{"compound": "Ta4AlW5", "space_group": "P4/mmm", "system": "(001)-plane biaxial strain: +0.5%", "method": "r2SCAN", "out-of-plane strain normal to (001) [%]": -0.440}
{"compound": "Be2CdHgS4", "space_group": "I-4", "method": "r2SCAN", "remark": "doubtful", "lattice thermal conductivity κL along c at 300 K [W m⁻¹ K⁻¹]": 3.134}
{"compound": "YAgSSe", "space_group": "Cmm2", "method": "r2SCAN", "minimum optical phonon frequency ω_min at the Γ point (imaginary modes negative) [cm⁻¹]": 34.59, "mean electronic dielectric constant ε∞": 7.456, "long-wavelength index of refraction (isotropic average)": 2.731}
{"compound": "ZnGa2SnAs4", "space_group": "I-42m", "method": "PET-MAD-S 1.6 (machine-learned potential)", "enthalpy of formation [eV per atom]": -0.35}
{"compound": "NbWSe4", "space_group": "P2/m", "method": "r2SCAN+rVV10", "V/N [A^3/atom]": 21.5}
{"compound": "CdPO2Cl", "space_group": "P21/m", "method": "r2SCAN+D4", "hole effective mass (harmonic mean over directions) [m_e]": 1.254}
{"compound": "LiYS2", "space_group": "I41/amd", "method": "r2SCAN", "mean electronic dielectric constant ε∞": 5.440, "long-wavelength index of refraction (isotropic average)": 2.332, "birefringence (ne − no)": -0.046}
{"compound": "Ta2RuNiSn2", "space_group": "I-42d", "method": "r2SCAN", "minimum optical phonon frequency ω_min at the Γ point (imaginary modes negative) [cm⁻¹]": 83.86}
{"compound": "Ca2Mg2Au4AlGa", "space_group": "C222", "system": "(010)-plane biaxial strain: -3%", "method": "PBEsol", "remark": "without LO-TO splitting", "highest optical phonon frequency at Γ [cm⁻¹]": 349}
{"compound": "HfZrSe2Te2", "space_group": "P-3m1", "system": "+1% biaxial strain in the (0001) plane", "method": "r2SCAN+D3(BJ)", "lattice parameter a [Å]": 3.883, "unit cell dimension c [Å]": 13.01, "mass density [g/cm3]": 6.673, "average distance from each atom to its closest neighbor [Å]": 2.792, "shortest Hf nearest-neighbour distance [Å]": 2.698, "maximum distance from Hf to its first-shell neighbors [Å]": 2.698}
{"compound": "Au2CdSiS3Te", "space_group": "Cm", "method": "PBEsol", "remark": "doubtful: it relaxed to a cell whose proportions differ from the given one's by over 8%", "enthalpy of formation [eV per atom]": -0.25}
{"compound": "V8Au", "space_group": "I4/mmm", "system": "(001) biaxial strain, ε∥ = +2%, ε⊥ = 0", "method": "HSE06", "mean density of states in a window of roughly ±0.2 eV centred on EF [states/eV per atom]": 0.710, "energy relative to the unstrained structure [meV per atom]": 14.73, "direction-averaged in-plane stress σip (positive for tension) [GPa]": 8.303}
{"compound": "K2TlInBr4", "space_group": "P2/m", "method": "r2SCAN", "remark": "without LO-TO splitting", "highest optical phonon frequency at Γ [cm⁻¹]": 129}
{"compound": "CsBrCl2", "space_group": "R-3m", "method": "vdW-DF-cx", "remark": "without LO-TO splitting", "highest optical phonon frequency at Γ [cm⁻¹]": 261}
{"compound": "MgGeP2O8", "space_group": "C2/m", "system": "ε_[001] = -1%, uniaxial", "method": "PBEsol", "low-frequency dielectric constant": 8.8}
{"compound": "AgCuCdSiSe4", "space_group": "I-4", "system": "ε_[110] = +2.4%, uniaxial", "method": "HSE06", "unit cell dimension c [Å]": 11.25, "mass density [g/cm3]": 5.338, "average distance from each atom to its closest neighbor [Å]": 2.408, "shortest Cu nearest-neighbour distance [Å]": 2.445, "maximum distance from Cu to its first-shell neighbors [Å]": 2.446, "mean transverse normal strain [%]": -0.821}
{"compound": "InGeSbTe3", "space_group": "P3m1", "system": "on the lattice of InGeGaTe3", "method": "r2SCAN", "average distance from each atom to its closest neighbor [Å]": 2.995, "average distance from the Sb site to its 6 nearest neighbors [Å]": 3.053}
{"compound": "Ag2ZnGeTe4", "space_group": "I-42m", "method": "r2SCAN+SOC", "mean density of states in a window of roughly ±0.2 eV centred on EF [states/eV per atom]": 0.062}
{"compound": "TiTe", "space_group": "Pnma", "method": "r2SCAN", "mean density of states in a window of roughly ±0.4 eV centred on EF [states/eV per atom]": 0.688, "maximum phonon frequency at Γ (simulation cell) [cm⁻¹]": 249.7}
{"compound": "K2ScInI4Br2", "space_group": "P-1", "system": "cell parameters taken from Rb2ScInI4Br2", "method": "r2SCAN", "remark": "without LO-TO splitting", "highest optical phonon frequency at Γ [cm⁻¹]": 236}
{"compound": "Zr2GaBi3", "space_group": "P-4m2", "method": "LDA", "mean density of states in a window of roughly ±0.2 eV centred on EF [states/eV per atom]": 0.459}
{"compound": "MoO2I2", "space_group": "C2/c", "system": "at a pressure of 2 GPa", "method": "OFR2", "computed Eg [eV]": 0.00}
{"compound": "MgCdHgZnS4", "space_group": "Pm", "method": "HSE06", "remark": "without LO-TO splitting", "highest optical phonon frequency at Γ [cm⁻¹]": 347}
{"compound": "Ta2NbWMo2", "space_group": "Cmmm", "method": "r2SCAN+SOC", "mean density of states in a window of roughly ±0.2 eV centred on EF [states/eV per atom]": 0.651}